DFT results

Calculations on Ti3Te2 (I4/mmm) with LDA yield a density of states N(E) averaged over approximately EF ± 0.2 eV of 0.843 states/eV per atom.